First-principles data

the hafnium titanium sulfide HfTiS4 (space group P-4m2) (at 12 GPa) was studied in DFT (PBE), where its a-axis length equals 4.181 angstrom, its lattice parameter c equals 6.030 angstrom, its ρ equals 5.586 g/cm³, its average nearest-neighbor distance ⟨d_NN⟩ equals 2.433 angstrom, its shortest center-to-vertex distance in the Hf coordination polyhedron equals 2.466 angstrom and its longest Hf–X distance (X = first-shell neighbor) equals 2.466 angstrom. A sheet of Nb3Br8 was studied in DFT (LDA), where its a-axis length equals 6.939 angstrom, its average nearest-neighbor distance ⟨d_NN⟩ equals 2.582 angstrom and its out-of-plane distance between the outermost atoms equals 3.676 angstrom. GeSi7 (space group Amm2) was studied in DFT (PBEsol), where its a-axis length equals 3.862 angstrom, its unit-cell edge length b equals 7.723 angstrom, its lattice parameter c equals 10.92 angstrom, its ρ equals 2.745 g/cm³ and its average nearest-neighbor distance ⟨d_NN⟩ equals 2.357 angstrom. Within DFT (PBEsol), the scandium gallium indium nitride ScGa2In3N6 (space group Cm) is found to have an a-axis length of 12.54 angstrom, a unit-cell edge length b of 3.393 angstrom, a lattice parameter c of 8.044 angstrom, a ρ of 6.144 g/cm³, an average nearest-neighbor distance ⟨d_NN⟩ of 2.028 angstrom and a ∠(a, c) of the conventional cell of 104.5 degrees.